Computed values

Ni2In-type F2Sr (P63/mmc) (under 12 GPa pressure) was studied in AM05, where its 50th-percentile optical transition energy equals 13.89 eV.

Ag2BeF4 (I-42m) was studied in OFR2, where its 50th-percentile optical transition energy equals 8.878 eV.

Be2MgS3 (Cc) was studied in r²SCAN, where its 50th-percentile optical transition energy equals 7.771 eV.

Within GGA-PBEsol, CaS3Sn2 (P-3m1) (under 4.5 GPa pressure) is found to have a 50th-percentile optical transition energy of 3.093 eV.

Within r²SCAN, Ag2GeMgSe4 (C2) is found to have a 50th-percentile optical transition energy of 4.826 eV.

Within r2SCAN+rVV10, As4Se2S3 (C2/c) is found to have a 50th-percentile optical transition energy of 3.997 eV.

Within r²SCAN, GeHg2S4 (I-42m) is found to have a 50th-percentile optical transition energy of 5.090 eV.

BaNb2O6 (Pmma) was studied in GGA-PBEsol, where its 50th-percentile optical transition energy equals 5.874 eV.

Within AM05+U, B2Cu2S3Se (Pc) (uniaxial [100] strain of +3%) is found to have a 50th-percentile optical transition energy of 5.458 eV, a strain energy of 6.293 meV atom⁻¹ and an applied uniaxial stress (σ > 0 for tension) of 4.751 GPa.

Bi2PbS4 (Cmcm) was studied in GGA-PBEsol, where its 50th-percentile optical transition energy equals 2.815 eV.

Within r²SCAN, Ba2Ga2O5 (Imma) is found to have a 50th-percentile optical transition energy of 9.017 eV.

Pb3SeTe2 (I4/mmm) was studied in DFT-LDA, where its 50th-percentile optical transition energy equals 1.957 eV.

Within GGA-PBEsol, Br3CsSr (P4/mbm) is found to have a 50th-percentile optical transition energy of 8.229 eV.

beta-HgS (F-43m) was studied in HLE16, where its 50th-percentile optical transition energy equals 3.838 eV.

CaMgGe (P-62m) (+0.8% uniaxial strain along [0001]) was studied in SOGGA11, where its 50th-percentile optical transition energy equals 2.240 eV, its strain energy equals 0.230 meV atom⁻¹ and its applied uniaxial stress (σ > 0 for tension) equals 0.630 GPa.

Within N12, wurtzite-derived Mg2N3P is found to have a 50th-percentile optical transition energy of 9.216 eV.

Within TM, C2CaO6Sn (R-3) is found to have a 50th-percentile optical transition energy of 7.209 eV.

C3H3BrO2 (Cmc21) was studied in r2SCAN+rVV10, where its 50th-percentile optical transition energy equals 8.824 eV.

Within HSE06+D3, GeH4I3N (R3) is found to have a 50th-percentile optical transition energy of 5.916 eV.

Within rVV10, Xe (Im-3m) is found to have a 50th-percentile optical transition energy of 9.473 eV.

HgPb3SSe3 (Pm) (constrained to the Cd3HgSSe3 lattice) was studied in GGA-PBEsol, where its 50th-percentile optical transition energy equals 2.673 eV.

Within HSE06+BSE, CdI2-type S2Si is found to have a 50th-percentile optical transition energy of 6.391 eV.

Lu2S3 (Pnma) (constrained to the Sb2S3 lattice) was studied in r2SCAN+D3(BJ), where its 50th-percentile optical transition energy equals 5.687 eV.

Within r²SCAN, MgIn2S4 (I422) (at 4 GPa) is found to have a 50th-percentile optical transition energy of 5.608 eV.